Calculated properties

| formula | space group | functional | volume per atom [Å3/atom] |
|---|---|---|---|
| tetragonal CoNiGa2 | P4/mmm | SevenNet-0 (machine-learned potential) | 12.1 |
| rhombohedral MgHfN2 | R-3m | PBEsol | 11.1 |